r2SCAN+rVV10 run on free-standing Hf0.5Zr0.5O2 slab (parent phase: polar orthorhombic Pca21, orientation: (001), cation layers: 6), polar along c, Hf and Zr alternating plane by plane, 1×2 supercell, 2 OH⁻ added to the positive end and 2 H⁺ added to the negative end of the polarization, 1 Zn replacing Hf and 1 missing O per 53 Å² cell, dopants placed in the middle layers (remark: not checked against measurements; the doped film is only metastable; includes a rearrangement of a face; sensitive to the arrangement of H; its sign can depend on which middle layer the dopants took) finished: E_vac offset change vs. undoped film (P+ face minus P− face) = -0.33 eV
r2SCAN on HSE06 geometries run on ferroelectric orthorhombic HfO2, W substituting for Hf (W_Hf), charge +1, spin 1/2, about C1 symmetry, nucleus: Hf with 7 O at 2.02 to 2.24 Å, 3.39 Å from the atom with the most spin (remark: the electron may be partly the host's own) finished: net unpaired spin inside the atomic Voronoi polyhedron = 0.007 electrons
r2SCAN+rVV10 run on Ga2O3(010) (β phase) with a fluorinated surface of 2.9 terminal and 8.7 bridging F per square nanometre, etch step *GaF3 + *O + HF(g) + H2O(g) → *GaF3-F + *O-H + H2O(g) (HF splitting its H-F bond over GaF3 and O, with H2O as the proton's relay), A_cell = 1.37 nm² (remark: the saddle covers only a later part of the step; the surface is metastable, as it has a lower form) finished: Δμ_⊥ per cell (initial surface → TS, outward positive) = 0.02 e Å
PBEsol run on Sb_5/4H-SiC(0001) with each topmost Si atom capped by one H, lowest-energy structure found, unreacted with the surface (remark: the same calculation in r2SCAN+rVV10 missed its lab check; rests on an intact structure that is metastable against reacting with the surface) finished: energy per atom to break the cluster up completely into isolated adatoms on the surface = 2.43 eV, energy required to detach a single atom from the cluster onto the bare surface as an isolated adatom = 1.77 eV
r2SCAN+rVV10 run on zinc blende AlN with B on 4.17% of the cation sites and Gd on 4.17% of the cation sites, stress-free, one quasi-random Al44B2Gd2N48 cell (remark: not checked against measurements) finished: lattice constant a = 4.376 Å
rev-vdW-DF2//r2SCAN+rVV10 run on GaF3(01-12) with one added GaF3 unit, reaction GaBr2* + F* + HBr(g) → GaBr3* + HF(g) at the added Ga atom (originally bonded to 6 F), 2.01 nm² cell (remark: not checked against measurements; a state may be metastable) finished: ligand-uptake reaction energy = -0.24 eV
r2SCAN+rVV10//rev-vdW-DF2 run on RuH2(PF3)4 adsorbed on Ru/Si-terminated CsCl-type RuSi(110) (remark: the same calculation in rev-vdW-DF2 missed its lab check on binding energies) finished: Gibbs free energy change on adsorption (harmonic) at 200 °C and 10 Pa = 0.29 eV
DD-r2SCAN run on GaP, Au substituting for Ga (Au_Ga), minimum-energy configuration at every charge state (remark: not checked against measurements) finished: charge-state transition level (−/2−) referenced to the VBM = 1.06 eV, pressure coefficient of the (-1/-2) transition level relative to the valence band maximum = 6 meV/GPa, pressure dependence of the (-1/-2) level depth below E_C, d(E_C − E_T)/dP = -24 meV/GPa
r2SCAN with a full core hole run on non-crystalline In–Ga–Zn oxide with [In]:[Ga]:[Zn] = 4:1:1, O atom (of a hydroxyl; neighbours Ga at 1.98 Å (which has 4 O), Zn at 2.05 Å (4 O), In at 2.23 Å (6 O); H at 1.023 Å; 1.02 Å from the defect) at interstitial H (charge +1; as a hydroxyl; nearest metals Zn at 2.4 Å, Ga at 2.5 Å, In at 2.6 Å, In at 2.8 Å and In at 2.9 Å), 1 eV broadening applied, energy calibrant: measured ZnO peak (remark: such values missed their lab check; a learned potential made the glass) finished: O K-edge onset energy (σ = 0.25 Mb) = 533.88 eV, absorption-weighted mean photon energy ⟨E⟩ at the O K edge from 528 to 548 eV = 539.64 eV, energy of the 1st of 3 peaks in the oxygen K-edge X-ray absorption spectrum = 536.0 eV, O K-edge absorption peak energy (2nd of 3 peaks) = 537.9 eV, energy position of peak 3 of 3 in the O K-edge absorption spectrum = 539.7 eV
r2SCAN+rVV10 run on GaN(0001), with NH2 on three in four of the top Ga atoms and NH3 on the rest, C atom (in C2H3O2, which has no bond to the surface; bonded to 3 H and C) of reacted acetic acid (split into C2H3O2 (with no bond to the surface) and H (on N)), coverage 0.95 per nm² (remark: the slab has an unscreened polarization field; other products may be lower) finished: bond distance R(C–H) = 1.09 Å, carbon–carbon bond length = 1.51 Å, height relative to the topmost heavy atom of the surface before adsorption = 4.2 Å
RPBE-D3//r2SCAN+rVV10 run on CF3 on hydroxylated anatase TiO2(001) with 4.7 terminal OH per nm², coverage 0.78 per nm², reacted: split into COF2 (with O from the surface, unbound) and F (on Ti), 1 C-F bond opened (remark: not checked against measurements; electrons probably enter the slab's conduction band, so it's sensitive to the cell and method; the real surface's reconstruction is left out; other products may be lower) finished: energy of reactive adsorption from the gas phase, negative for exothermic adsorption = -2.27 eV
harmonic transition-state theory on rev-vdW-DF2 run on the reaction AlBrCl2* → AlCl2* + Br* on Al-terminated D023-ZrAl3(110) (remark: this method missed its lab check on barriers) finished: log10(k_f/s⁻¹) at 200 °C = 12.1, log10(k_f/s⁻¹) at 300 °C = 12.2, log10(k_f/s⁻¹) at 400 °C = 12.3, 300 °C reverse rate constant per site at unit coverages, log10(k/s⁻¹) = 10.9, log10 of the reactive sticking coefficient at 300 °C = 0.0
BEEF-vdW on rescaled rev-vdW-DF2 geometries run on H-substituted hexagonal MoSi2(10-11) (one Mo site, 1.7 Å below the Si-terminated surface), side-of-vacancy site for H, vacancy formation energy included (remark: the same calculation in rev-vdW-DF2 missed its lab check on pure metals; metastable, as the impurity lies lower away from the site) finished: replacement energy of Mo by H, with ½ H2(g) as the H source and solid Mo as the Mo reservoir = 2.70 eV, solute segregation energy (zero at the corresponding site 4.6 Å deep, negative where this site is more stable) = -1.08 eV
harmonic transition-state theory on rev-vdW-DF2 run on reaction Ni(dmap)2* → Ni(CH3N(CH3)CHCH(CH3)O)(dmap)* + H* on Ni/Si-terminated NiSi(111) precovered with 2.6 N(CH3)2 per nm², 1.54 nm² cell, dmap: 1-dimethylamino-2-propoxide (remark: this method missed its lab check on clean surfaces' barriers; the layer rearranges into a higher form than its reference, and a lower one may exist; may be too fast, as any rise to the separated fragments isn't counted) finished: log10(k_f/s⁻¹) at 200 °C = -7.5, log10(k_f/s⁻¹) at 300 °C = -3.9, log10(k_f/s⁻¹) at 400 °C = -1.3
HSE06 on r2SCAN geometries run on substitutionally Al-doped w-CdSe (P6_3mc), Al on 6.25% of the Cd sites, 1.1×10²¹ cm⁻³, periodic impurity array (q = 0), undoped r2SCAN+rVV10 latt. params., w/o SOC (remark: not checked against measurements) finished: electron–dopant scattering potential (rms matrix element × cell volume) for states 0.45 Å⁻¹ apart and 0.98 eV from the band edge = 90 eV Å³
r2SCAN ΔSCF run on amorphous InGaO_x (In/Ga = 1/2), O atom (neighbours Ga at 1.83 Å (which has 4 O), Ga at 1.89 Å (4 O), In at 2.16 Å (4 O)), quenched structure 4, no defects (remark: not checked against measurements; a learned potential made the glass) finished: O 1s chemical shift in binding energy, referenced to the average of all O sites in the defect-free film = 0.74 eV
PBE0-D3(BJ)//ωB97X-D3(BJ) run on gas-phase reaction Pt(acac)2 + SiHCl3 → Pt(SiCl3)(acac) + Hacac, Hacac: acetylacetone (enol), acac: acetylacetonate (remark: not checked against measurements) finished: enthalpy change at 298 K from the separated reactants to the singlet activated complex of step 1 of 2 = 97.8 kJ mol⁻¹
r2SCAN on HSE06 geometries run on ZrHfO4 (Pc), complex formed by W substituting for Hf and a H interstitial (W_Hf–H_i), polar orthorhombic phase, Hf and Zr in alternate (001) planes, charge +1, spin 1, about C1 symmetry, nucleus: O with 1 H at 0.97 Å, 1 W at 2.13 Å, 1 Hf at 2.27 Å and 1 Zr at 2.36 Å, 2.13 Å from the atom with the most spin (remark: in a test radical the isotropic part was over 25% off the all-electron value) finished: isotropic part of the ¹⁷O hyperfine tensor = -0.55 MHz, anisotropic ¹⁷O hyperfine coupling constant b (A∥ = a + 2b) = 1.10 MHz
r2SCAN ΔSCF on r2SCAN+rVV10 geometries run on clean Y2O3(111) (bixbyite, space group Ia-3), surface Y atom (bonded to 5 O, and to Cl of the adsorbate; 0.9 Å below the adsorbate-free surface's top heavy atom; one of 3 alike) beside reacted SiMe3Cl (split into C3H9Si (on O and Y) and Cl (on Y)), coverage 0.52 × 10¹⁴ cm⁻² (remark: its lab check passed, but had no case like this; its calibration, in a metal, may not carry over; other products may be lower; less sure for a transition metal in a compound) finished: BE(Y 3d5/2) relative to E_vac of the surface prior to adsorption (single-line experimental calibration) = 161.03 eV
PBEsol on rescaled r2SCAN geometries run on Al3Ti (I4/mmm), migration of the He interstitial (remark: not checked against measurements) finished: migration barrier for 3D diffusion without ZPE correction = 0.89 eV, migration energy E_m for three-dimensional diffusion including r2SCAN ZPE = 0.83 eV
binary-encounter-Bethe (BEB) theory on Hartree-Fock orbitals with an ωB97M-V threshold run on gaseous [GaH3]2, name: gallium trihydride dimer (remark: this method missed its lab check) finished: σ_max (total electron-impact ionization) = 8.09 Å²
harmonic transition-state theory on RPBE//rev-vdW-DF2 run on elementary step SiH4* → SiH3* + H* on CoSi2(111) (Si termination) with CH2CHCH2 pre-adsorbed at 6.3 per nm², slab cell with a surface area of 1.12 nm² (remark: the surface itself rearranges; the layer rearranges into a higher form than its reference, and a lower one may exist; the barrier may be too high, as the path starts above the reactants' lowest state; the search may have missed a lower arrangement of the layer; the barrier may be too low, as DFT didn't follow the whole path) finished: 300 °C reverse rate constant per site at unit coverages, log10(k/s⁻¹) = -2.4
r2SCAN+rVV10 run on amorphous Zr2Al2O7 network, one Kr atom, diffusion bottleneck in a single cell, its center 1.01 Å from the closest atom of the guest-free glass, closest contact d(Kr–O) = 2.64 Å (remark: not checked against measurements; a learned potential made the glass; bonds of the glass change; the gas only turns or shifts at the saddle; the barrier is only a lower bound for its path; a lower path may be missing) finished: overall permeation barrier along the optimal minimum-energy path (MEP) through the glass, referenced to the isolated gas species = 6.51 eV, diffusion activation energy E_D (maximum along the most favourable pathway through the glass, measured from the most stable site) = 4.70 eV, ZPE-corrected minus uncorrected permeation barrier = 0.02 eV
HSE06 on r2SCAN geometries run on crystalline BAs (F-43m) containing 3.12 O_As impurities per hundred As sites (1.1×10²¹ cm⁻³), neutral dopant superlattice, r2SCAN cell parameters of the undoped host, mm2 (C_2v) symmetry at the dopant, SOC excluded (remark: not checked against measurements; another form is close in energy, and other methods may prefer it) finished: conduction band velocity normalized to the undoped band's at the level one electron per dopant would reach (corrected for the dopant array's band folding) = 0.93, spectral weight of the unfolded conduction band at the level corresponding to one electron per dopant = 76 %, O character of the conduction band at the Fermi level corresponding to one electron per dopant = 0.9 %, fraction of the conduction band on the replaced host atom prior to doping, at the filling level for one electron per dopant = 1.7 %